DFT results

crystal, symmetry, case, theory, remark, result, measured
Ni2BiS, Pmma, "sheet, 2 layers", rev-vdW-DF2, -, vacuum work function 4.36 eV, -
InGa5Al2Sb8, P1, "neutral V_Sb (site 1 of 8), vs. pure elements, 32 atoms/cell", PET-OMat-S (machine-learned potential), -, defect formation energy 2.55 eV, -
Zr6PS9Te2, -, "two-dimensional crystal, widely separated impurity pair", AM05, -, E_vac − E_CBM 4.88 eV, -
Au6InSn3, Cmc21, "neutral Sn vacancy (5-fold site), 40-atom cell, from the pure elements", DFT-LDA, doubtful: it includes the strain energy of another functional's geometry, defect formation energy 1.65 eV, -
Sc3Zr, P63/mmc, "(0001) face, 10.1-Å-thick slab", hybrid DFT (HSE06), doubtful: it includes the strain energy of another functional's geometry, surface energy 1.45 J m-2, -
Ti3TaC2, P63/mmc, "N_C, substituted fraction x = 1/16", DFT (r2SCAN), -, lattice parameter a 3.021 Å; c 19.62 Å; mean dopant-site bond length (CN = 6) 2.117 Å; change in average atomic volume -0.346 %, -
HfTiNbSi6, Imm2, "(110) face, 6.9-Å-thick slab", DFT (PBEsol), -, surface energy 1.72 J m-2, -
CdHg2S3, Imm2, -, MACE-MPA-0 (machine-learned potential), without LO-TO splitting, highest phonon wavenumber at q = 0 (without LO–TO splitting) 254 cm-1, -
Ta3NbC4, Fmm2, -, PET-OMAD-S (machine-learned potential), -, volume per atom 11.3 Å3/atom, -
beta-BaZrF6, -, -, evGW0@r²SCAN, -, computed electronic band gap 11.12 eV, -
IrB2, Pmmn, "(100) face, 7.8-Å-thick slab", MACE-MPA-0 (machine-learned potential), -, surface energy 1.93 J m-2, -
Ca4Zn3In, I4/mmm, "(100) surface, 7.8 Å film", r²SCAN+D3(BJ)-ATM, -, DOS near E_F (about ±0.2 eV) 0.795 states/eV per atom, -
NbOI3, C2, "Mo_Nb, substituted fraction x = 1/6", rVV10, -, energy of substitution 1.96 eV, -
Sr2RuAgO6, R3, "Eu substituting for Sr (6-fold site), 1 in 8", DFT (r2SCAN), -, computed highest occupied to lowest unoccupied eigenvalue gap 0.000 eV, -
A-type Gd2O3, -, "Sc_Gd, substituted fraction x = 1/12", hybrid DFT (HSE06), -, computed maximum bandgap in the neighbourhood of the Fermi energy 5.272 eV; computed highest occupied to lowest unoccupied eigenvalue gap 5.272 eV; net spin magnetisation per cell 77 μB; max. atomic spin moment m_s 6.845 μB, undoped Gd2O3 (Ia-3): band gap = 5.3 eV (approximate)
CaIrSn, P4/nmm, "(100) face, 8.8-Å-thick slab", DFT-LDA, -, DOS near E_F (about ±0.2 eV) 0.452 states/eV per atom, -
AgCu2VSe4, P-42m, "neutral Vac_Ag, vs. pure elements, 32 atoms/cell", SevenNet-0 (machine-learned potential), -, defect formation energy 0.22 eV, -
InAl3AsSb3, Cm, -, hybrid DFT (HSE06), -, shortest nearest-neighbor distance 2.484 Å, -
Ba2V2O7, P-1, -, DSH, -, computed maximum bandgap in the neighbourhood of the Fermi energy 6.466 eV; computed highest occupied to lowest unoccupied eigenvalue gap 6.466 eV, -
MgCuInTe3, Cm, "(010) face, 4.4-Å-thick slab", HSE03, -, computed electronic band gap 2.11 eV, -
In5Ga3As8, P3m1, "neutral Ga-on-In antisite (site 3 of 3), 32-atom cell", HISS, -, computed maximum bandgap in the neighbourhood of the Fermi energy 0.738 eV; computed highest occupied to lowest unoccupied eigenvalue gap 0.738 eV, -
Ti2Co2Cu2GaAl, P-4m2, "neutral V_Ti (site 2 of 2), vs. pure elements, 32 atoms/cell", r²SCAN+SOC, doubtful: it includes the strain energy of another functional's geometry, defect formation energy 1.35 eV, -
chalcopyrite InGaSb2, -, "(110) face, 13.4-Å-thick slab", hybrid DFT (HSE06), -, computed electronic band gap 1.07 eV, "bulk Ga0.5In0.5Sb (alloy, F-43m): band gap = 0.43 eV"
TaNb2Mo5, I4/mmm, "(100) face, 4.5-Å-thick slab", hybrid DFT (HSE06), doubtful: it includes the strain energy of another functional's geometry, surface energy 3.02 J m-2, -
Mg2CuAs2O8, P-1, "neutral He_i, vs. pure elements, 26 atoms/cell", SevenNet-l3i5 (machine-learned potential), -, defect formation energy 0.20 eV, -
MgY2CoO6, R-3, "(11-20) face, 10.8-Å-thick slab", r²SCAN+rVV10, doubtful: it includes the strain energy of another functional's geometry, surface energy 1.40 J m-2, -
Cu3SbSe4, P-43m, -, DFT (r2SCAN), -, DOS near E_F (about ±0.4 eV) 0.398 states/eV per atom, -
La5Ga2, C2/c, -, PET-OMAD-S (machine-learned potential), -, E_f -0.43 eV/atom, -
Ta3Mo5, Im-3m, -, SOGGA, -, volume per atom 16.0 Å3/atom, -
Co3Al2B2, Cmmm, "(100) face, 7.3-Å-thick slab", BEEF-vdW, doubtful: the cell's symmetry or starting geometry may have kept it from a lower structure, vacuum work function 4.97 eV, -
NiAgS4, P2/c, -, hybrid DFT (HSE06), -, DOS near E_F (about ±0.4 eV) 0.471 states/eV per atom, -
RaAg2SnSe4, I222, -, r²SCAN+SOC, -, directional harmonic mean hole mass ⟨1/m_h*⟩⁻¹ 0.424 m₀, -